Computed values

## clean NiSi(010) slab (Miller indices referred to the Pnma cell with b shortest), intact adsorbed Co(CO)3(NO), surface coverage 0.89 nm⁻²
r²SCAN on r²SCAN+rVV10 geometries results
remark: the thin slab distorts; the surface is metastable, as it has a lower form; partly dissociated, with a bond stretched by over 18%; a bond of the surface opens
work function after adsorption: 5.16 eV

## the second intermediate in the aqueous cleavage of the Si-C bond of Si(NH2)3-CH2SiH3 (a cluster model of SiCN) by acid hydrolysis with H3O⁺, 3 further explicit waters, etchant at 1 mol/L, associative path; at this point: adduct
B3LYP-D4/C-PCM results
Si–C(leaving group) distance: 1.930 Å

## α-cristobalite SiO2(101) with 4.9 single silanols per nm², ordered monolayer of the silanetriol C12H28O3Si (O-H* + R-Si(OH)3 → O-Si(OH)2R* + H2O, R = dodecyl)
optB88-vdW on rev-vdW-DF2 geometries results
remark: this kind of calculation missed its lab check; the silanes aren't cross-linked
surface coverage giving the lowest energy per molecule, out of 2.45 and 4.9: 4.90 molecules/nm²

## wurtzite-type GaN with yttrium substituted on 16.7% of the cation sites, (0001) layer under equibiaxial strain of +1%, one Ga40Y8N48 special quasi-random cell, domain-wall-free polarity inversion through the h-BN-like layered structure
r²SCAN+rVV10 results
half the switched polarization along c: 116.0 μC/cm2
average displacement of the anions with respect to the cations: 1.187 Å
effective charge per anion over the polarization reversal path: -3.03 e

## aqueous conversion of [Bi(C3H4N2)(OH)(H2O)4]²⁺ (pentagonal pyramidal, singlet, ligand bound by 1 ring N, protonated at ring N) to [Bi(C3H4N2)(OH)(H2O)5]²⁺ (pentagonal bipyramidal, singlet, ligand bound by 1 ring N, protonated at ring N), balanced by liquid water; ligand, in any protonation state: pyrazole
LC-ωPBE-D3(BJ)/SMD//B3LYP-D4 with no outer waters results
remark: not checked against measurements
ΔG°(25 °C): 6.8 kJ/mol

## gaseous NbF4(C2H4), name: (ethylene)tetrafluoroniobium
ωB97M-V//ωB97X-D3(BJ) results
remark: not checked against measurements
adiabatic electron affinity: 2.45 eV

## monoclinic ZrO2, Cu substitutional on Zr, charge +2, spin 3/2, about C1 symmetry, nucleus: O with 3 Zr at 2.08 to 2.16 Å, 6.09 Å from the atom with the most spin
HSE results
remark: a lower, rearranged state exists; the ground state is unsure
atomic p spin population ρ_p (PAW sphere): 0.043 electrons

## the first intermediate in the aqueous cleavage of the Si-Si bond of SiF2-Si on an edge of a ten-atom cage cut from silicon and capped with H, as on a (100) face (a cluster model of silicon) by HF2⁻, 3 further explicit waters, etchant at 1 mol/L, associative path; at this point: adduct
ωB97M-V/SMD//B3LYP-D4 results
WBI of the Si–Si bond to the leaving group: 0.90
IAO atomic charge at the Si centre: 1.24 e
leaving Si atom charge (IAO): -0.04 e